Computed values

Calculations on CoCu<sub>4</sub>O<sub>5</sub> (P3m1, no. 156) with DFT (LDA) yield a magnetization M of 0.27 μB/atom.

Calculations on NiCu<sub>3</sub>Al<sub>4</sub> (P4/mmm, no. 123) (-1.5% equibiaxial strain in (110)) with PET-OMat-S (machine-learned potential) yield a mean atomic volume of 12.7 Å³ per atom.

With MACE-MPA-0 (machine-learned potential), we obtain for Si<sub>3</sub>Sb<sub>4</sub> (Fd-3m, no. 227) a Hill-averaged shear modulus G<sub>H</sub> of 12.92 GPa, a Young's modulus (Voigt–Reuss–Hill average) of 35.61 GPa, an elastic modulus C<sub>11</sub> of 59.61 GPa, an elastic modulus C<sub>12</sub> of 43.04 GPa, an elastic modulus C<sub>44</sub> of 17.42 GPa and a Voigt-Reuss-Hill Poisson ratio ν<sub>VRH</sub> of 0.378.

With PET-MAD-S 1.6 (machine-learned potential), we obtain for Li<sub>2</sub>AgPd (Fm-3m, no. 225) (remark: without LO-TO splitting) an ω<sub>max</sub>(Γ) of 412 cm^-1.

Calculations on ordered In<sub>0.25</sub>Ga<sub>0.75</sub>Te<sub>0.25</sub>Se<sub>0.75</sub> (P3m1, no. 156) with r2SCAN+rVV10 yield a hole effective mass (harmonic mean over directions) of 0.243 mₑ, a Hill-averaged shear modulus G<sub>H</sub> of 17.74 GPa, a Young's modulus (Voigt–Reuss–Hill average) of 44.24 GPa, an elastic modulus C<sub>11</sub> of 86.60 GPa and an elastic modulus C<sub>12</sub> of 24.03 GPa.

Calculations on HfWS<sub>4</sub> (Pc, no. 7) with DFT-PBE yield an average distance from the S site to its first coordination shell of 2.542 angstrom.

With SevenNet-l3i5 (machine-learned potential), we obtain for Hf<sub>2</sub>AlB<sub>2</sub> (Cmmm, no. 65) (remark: without LO-TO splitting) an ω<sub>max</sub>(Γ) of 884 cm^-1.

Calculations on InCoAu<sub>2</sub>Sn<sub>2</sub> (Immm, no. 71) with DFT-PBE yield a mean atomic volume of 20.4 Å³ per atom.